Computed values

Calculations on Y substituting for Mo in 2H-MoTe2 (space group P63/mmc) (1 in 8) with HSE06 (remark: doubtful: it includes the strain energy of another functional's geometry) yield an energy of substitution of 0.13 eV. Calculations on the (010) surface of CsClF2 (space group Pnnm) (7.6 Å film) with r²SCAN+D3(BJ)-ATM yield a calculated smallest valence-to-conduction band gap at the same k-point of 4.486 eV. With HSE06, we obtain for a (100) slab of avogadrite (potassium tetrafluoroborate) (8.6 Å slab) a surface energy of 0.18 J/m2. Calculations on a (111) slab of Co$_3$Ni (space group Pm$\bar{3}$m, no. 221) (6.0 Å slab) with PBEsol (remark: doubtful) yield an electronic DOS in a window of about ±0.2 eV centered on the Fermi energy of 1.280 states/eV per atom and a near-E$_F$ spin polarization of -68.46 %. Calculations on a (100) slab of BaAgGaGe$_2$ (space group I$\bar{4}$m2, no. 119) (4.6 Å slab) with TM yield an electron work function of 3.29 eV. Calculations on a (10$\bar{1}$1) slab of HfTi$_6$Sn$_4$ (space group R$\bar{3}$m, no. 166) (9.5 Å slab) with r2SCAN yield an avg. NN distance r$_{NN}$ of 2.767 Å, a slab thickness between the outermost nuclei of 7.978 Å and a shortest interatomic distance of 2.703 Å. With HSE06, we obtain for a (110) slab of Ti$_4$MnRh$_3$ (space group P4/mmm, no. 123) (4.2 Å slab) an electron work function of 4.25 eV. Calculations on RbSiH3 (space group P21/m) with PBEsol+D3(BJ) yield a calculated maximum bandgap in the neighbourhood of the Fermi energy of 1.960 eV and a calculated E$_{LUMO}$ − E$_{HOMO}$ of 1.960 eV.